First-principles data

HSE06 predicts that substitutional Bi on the Nb site (BiNb) in tetragonal yttrium niobate [I41/a] (10% Bi-doped) has a lattice parameter a of 5.197 Å, a c lattice constant of 11.00 Å, an avg. dopant–NN distance (4 neighbors) of 1.992 Å and a relative change in mean atomic volume of 0.578 %.
r2SCAN predicts that Ga2Al4P5Se [Cm] (far configuration) has a lattice parameter a of 13.55 Å, a length of lattice vector b of 7.789 Å, a c lattice constant of 11.70 Å and a minimum Se–Se separation of 5.487 Å.
r2SCAN predicts that Sc3Ni8In [P3m1] has a lattice parameter a of 4.844 Å and a c lattice constant of 7.909 Å.
r2SCAN predicts that substitutional Li on the Sn site (LiSn) in rock-salt tin(II) telluride (1 out of 16) has a lattice parameter a of 6.332 Å, an avg. dopant–NN distance (6 neighbors) of 3.126 Å and a relative change in mean atomic volume of -1.783 %.
HSE06 predicts that substitutional Si on the Mg site (SiMg) in NiAs-type magnesium telluride [P63/mmc] (12.5% Si-doped) has a lattice parameter a of 4.183 Å, a c lattice constant of 6.857 Å, an avg. dopant–NN distance (6 neighbors) of 2.940 Å and a relative change in mean atomic volume of -0.427 %.
PBEsol predicts that Cr3Fe3GeAs2 [P-62m] has a lattice parameter a of 5.894 Å, a c lattice constant of 3.674 Å, a crystallographic density Dx of 8.202 g cm⁻³, an average nearest-neighbour interatomic distance of 2.346 Å and a minimum nearest-neighbour distance of 2.266 Å.
r2SCAN predicts that PdPtGe [P31m] has a lattice parameter a of 6.590 Å and a c lattice constant of 3.676 Å.
r2SCAN gives Y8PtGe3Te4 [R-3m] a lattice parameter a of 8.453 Å and a c lattice constant of 21.38 Å.
r2SCAN predicts that magnesium boron nitride [P4/mmm] has a lattice parameter a of 3.085 Å and a c lattice constant of 7.842 Å.
HSE06+D3 predicts that In2Ga4SeS5 [Cm] has a lattice parameter a of 19.41 Å, a length of lattice vector b of 3.700 Å, a c lattice constant of 9.238 Å, a crystallographic density Dx of 4.278 g cm⁻³, an average nearest-neighbour interatomic distance of 2.388 Å and a conventional unit cell angle β of 119.0 deg.
r2SCAN predicts that BaCrNiAs2 [I-4m2] (remark: doubtful) has a lattice parameter a of 3.994 Å and a c lattice constant of 13.22 Å.
PBEsol gives a (100) film of FePt8 (≈8-Å-thick layer, film plane {110} in the underlying cubic frame) a lattice parameter a of 3.883 Å, a length of lattice vector b of 8.260 Å, an average nearest-neighbour interatomic distance of 2.661 Å and a thickness excluding van der Waals radii of 6.713 Å.
r2SCAN predicts that SrPdIn4 [P21/m] has a lattice parameter a of 4.580 Å, a length of lattice vector b of 7.550 Å and a c lattice constant of 8.875 Å.
r2SCAN predicts that Sc15Mo3N16F2 [P1] (far configuration) has a lattice parameter a of 7.045 Å, a length of lattice vector b of 7.075 Å, a c lattice constant of 8.970 Å and a minimum F–F separation of 5.428 Å.
r2SCAN gives substitutional Co on the Fe site (CoFe) in MnFe2Ga3 [Cmmm] (1 out of 12) a lattice parameter a of 3.731 Å, a length of lattice vector b of 11.35 Å, a c lattice constant of 3.741 Å, an avg. dopant–NN distance (12 neighbors) of 2.645 Å and a relative change in mean atomic volume of -0.260 %.
r2SCAN predicts that substitutional Te on the P site (TeP) in RuPSe [P21/c] (12.5% Te-doped) has a lattice parameter a of 6.009 Å, a length of lattice vector b of 5.987 Å, a c lattice constant of 6.073 Å, an avg. dopant–NN distance (4 neighbors) of 2.542 Å and a relative change in mean atomic volume of 3.459 %.
r2SCAN gives substitutional Pd on the Al site (PdAl) (13-fold site) in Fe3Al2Si3 [P-1] (1 out of 8) a lattice parameter a of 4.580 Å, a length of lattice vector b of 6.278 Å, a c lattice constant of 7.408 Å, an avg. dopant–NN distance (13 neighbors) of 2.698 Å and a relative change in mean atomic volume of 0.752 %.
r2SCAN predicts that Ca5Ag2Al [Fmmm] has a lattice parameter a of 11.36 Å, a length of lattice vector b of 11.37 Å and a c lattice constant of 14.80 Å.
HSE06 gives substitutional Sb on the As site (SbAs) (4-fold site) in AlB4P3As2 [R3m] (1 out of 14) a lattice parameter a of 3.394 Å, a c lattice constant of 42.45 Å, an avg. dopant–NN distance (4 neighbors) of 2.204 Å and a relative change in mean atomic volume of 0.858 %.
PBEsol predicts that Ru substituting for Fe (next to 8 Fe) in D03 Fe3Ga [Fm-3m] (1 in 24) has a lattice parameter a of 5.688 Å, an avg. dopant–NN distance (8 neighbors) of 2.501 Å and a relative change in mean atomic volume of 1.113 %.
r2SCAN gives Sn substituting for Al (next to 12 Ag) in Ag7Al3 [P-1] (1 in 9) a lattice parameter a of 4.118 Å, a length of lattice vector b of 5.719 Å, a c lattice constant of 7.650 Å, an avg. dopant–NN distance (12 neighbors) of 2.947 Å and a relative change in mean atomic volume of 1.754 %.
r2SCAN predicts that substitutional Pd on the Ag site (PdAg) in Ru6IrAg [P4/mmm] (1 out of 4) has a lattice parameter a of 3.812 Å, a c lattice constant of 7.669 Å, an avg. dopant–NN distance (12 neighbors) of 2.703 Å and a relative change in mean atomic volume of -0.425 %.
r2SCAN predicts that LaAg2Sn2 [I4/mmm] has a lattice parameter a of 4.565 Å, a c lattice constant of 11.85 Å, a crystallographic density Dx of 7.963 g cm⁻³, an average nearest-neighbour interatomic distance of 2.919 Å and a minimum nearest-neighbour distance of 2.770 Å.
PBEsol predicts that a (110) film of Ba2AuP (ca. 8 Å thick, in the ordered crystal's own setting) has a lattice parameter a of 5.470 Å, a length of lattice vector b of 7.736 Å and an average nearest-neighbour interatomic distance of 3.277 Å.